Calculated properties

Within HSE06 on r2SCAN geometries, an O atom (bonded to 1 In, 1 Ga and 1 Zn; 3.63 Å from the defect) at an O vacancy (charge 0; the missing O was bonded to 2 In and 2 Zn; nearest metals In at 1.8 Å, In at 2.2 Å, Zn at 2.5 Å and Zn at 2.6 Å) in InGaZnO4 (amorphous, low density, 5.24 g/cm³) (remark: such values missed their lab check; a learned potential made the glass) is found to have a ¹⁷O C_Q of 5.27 MHz.
Within HSE06 on r2SCAN geometries, an O atom (bonded to 1 Ga and 3 Zn; 2.44 Å from the defect) at an O vacancy holding one H (charge -1; as H on metal; the missing O was bonded to 2 Ga and 1 Zn; nearest metals Ga at 1.7 Å, Zn at 1.8 Å, Ga at 2.5 Å, Zn at 3.1 Å and Zn at 3.3 Å) in amorphous ternary oxide containing gallium and zinc in a mole ratio of 1 to 5 (remark: such values missed their lab check; a learned potential made the glass; metals trap two of the electrons, and in HSE06 such forms are almost never as stable as charge +1; the sign means little, as η is near 1) is found to have a ¹⁷O C_Q of 3.23 MHz.
An O atom (bonded to 1 In and 2 Zn; to 1 In and 3 Zn without the defect; 2.78 Å from the defect) at interstitial H (charge -1; as H on metal; nearest metals Zn at 1.7 Å, Zn at 1.8 Å, In at 2.6 Å, In at 2.9 Å and Ga at 3.0 Å) in a-InGaZnO (In:Ga:Zn = 5:1:6) was studied in LAK on r2SCAN geometries (remark: such values missed their lab check; a learned potential made the glass; usually not the lowest form at this charge; the sign means little, as η is near 1), where its ¹⁷O C_Q equals 4.77 MHz.
Within HSE06 on r2SCAN geometries, an O atom (bonded to 2 In and 2 Zn; 2.78 Å from the defect) at an O vacancy (charge +2; the missing O was bonded to 1 In, 1 Ga and 2 Zn; nearest metals Zn at 2.0 Å, Zn at 2.3 Å, In at 2.6 Å, Ga at 2.6 Å and In at 3.3 Å) in a-InGaZnO (In:Ga:Zn = 3:1:2) (remark: such values missed their lab check; a learned potential made the glass) is found to have a ¹⁷O C_Q of -2.35 MHz.
Within r²SCAN, an O atom (bonded to 1 In, 1 Ga and 2 Zn at 1.98 to 2.17 Å) in a-InGaZnO (In:Ga:Zn = 1:1:2) (quenched structure 2, no defects) (remark: such values missed their lab check; a learned potential made the glass) is found to have a ¹⁷O C_Q of 2.65 MHz and a quadrupole asymmetry parameter η of 0.42.
An O atom (bonded to 2 In and 3 Zn at 1.97 to 2.37 Å) in amorphous ternary oxide containing indium and zinc in a mole ratio of 1 to 1 (quenched structure 4, no defects) was studied in r²SCAN (remark: such values missed their lab check; a learned potential made the glass), where its ¹⁷O C_Q equals -1.66 MHz and its quadrupole asymmetry parameter η equals 0.42.
An O atom (bonded to 3 In and 1 Zn; 3.94 Å from the defect) at interstitial H (charge -1; as a hydroxyl; nearest metals In at 2.6 Å, In at 2.7 Å, In at 3.0 Å, Zn at 3.0 Å and In at 3.2 Å) in a-InGaZnO (In:Ga:Zn = 4:2:3) was studied in r²SCAN (remark: such values missed their lab check; a learned potential made the glass; metals trap two of the electrons, and in HSE06 such forms are almost never as stable as charge +1), where its ¹⁷O C_Q equals -3.40 MHz and its quadrupole asymmetry parameter η equals 0.19.
An O atom (bonded to 2 In and 2 Zn at 2.07 to 2.16 Å) in amorphous In-Ga-Zn oxide (In:Ga:Zn = 2:1:2) (defect-free, quenched sample 1) was studied in HSE06 on r2SCAN geometries (remark: such values missed their lab check; a learned potential made the glass), where its ¹⁷O C_Q equals -1.79 MHz.
Within LAK on r2SCAN geometries, an O atom (bonded to 2 In and 1 Ga; to 3 In and 1 Ga without the defect; 2.90 Å from the defect) at interstitial H (charge -1; as a hydroxyl; nearest metals Ga at 2.4 Å, Zn at 2.4 Å, Ga at 2.6 Å, In at 2.8 Å and Zn at 2.9 Å) in a-InGaZnO (In:Ga:Zn = 2:2:1) (remark: such values missed their lab check; a learned potential made the glass; it may ionize in a larger cell; metals trap two of the electrons, and in HSE06 such forms are almost never as stable as charge +1) is found to have a ¹⁷O C_Q of 4.74 MHz.
An O atom (bonded to 1 In, 1 Ga and 1 Zn; to 1 In, 2 Ga and 1 Zn without the defect; 2.93 Å from the defect) at interstitial H (charge -1; as H on metal; nearest metals Zn at 1.6 Å, Ga at 1.8 Å, Ga at 2.7 Å, Ga at 3.4 Å and Ga at 3.4 Å) in a-InGaZnO (In:Ga:Zn = 1:4:1) was studied in HSE06 on r2SCAN geometries (remark: such values missed their lab check; a learned potential made the glass; usually not the lowest form at this charge), where its ¹⁷O C_Q equals -3.84 MHz.
Within HSE06 on r2SCAN geometries, an O atom (bonded to 3 In and 1 Zn at 2.02 to 2.21 Å) in a-InGaZnO (In:Ga:Zn = 2:1:1) (quenched structure 1, no defects) (remark: such values missed their lab check; a learned potential made the glass) is found to have a ¹⁷O C_Q of 2.10 MHz.
Within LAK on r2SCAN geometries, an O atom (bonded to 4 In; 3.01 Å from the defect) at interstitial H (charge +1; as a hydroxyl; nearest metals In at 2.5 Å, In at 2.6 Å, In at 2.7 Å, In at 2.8 Å and In at 3.0 Å) in amorphous In2O3 (remark: such values missed their lab check; a learned potential made the glass; the sign means little, as η is near 1) is found to have a ¹⁷O C_Q of -2.12 MHz.